Computed values

r2SCAN+rVV10 run on Mg2HgZnPo4 [I-4, #82] finished: elastic shear modulus = 12 GPa, Young's modulus = 33 GPa
DFT (r2SCAN) run on LaCd2 [P6/mmm, #191] finished: elastic shear modulus = 24 GPa, Young's modulus = 61 GPa
DFT-PBE run on KBaTa2O6 [Fm-3m, #225] finished: elastic shear modulus = 108.7 GPa, Young's modulus = 273 GPa
DFT (r2SCAN) run on Ir2BeGa [Fm-3m, #225], spin polarization neglected finished: elastic shear modulus = 119 GPa, Young's modulus = 310 GPa